SrCa6O(PO4)4 (R-3m), holes
functional: r2SCAN+SOC
remark: The holes are so heavy that they may hop rather than move in bands, which the calculation assumes
Seebeck coefficient at room temperature and a carrier concentration of 1e+18 cm⁻³: 809 uV/K
Seebeck coefficient at room temperature and a carrier concentration of 1e+19 cm⁻³: 610 uV/K
Seebeck coefficient at room temperature and a carrier concentration of 1e+20 cm⁻³: 411 uV/K
Seebeck coefficient at room temperature and a carrier concentration of 1e+21 cm⁻³: 206 uV/K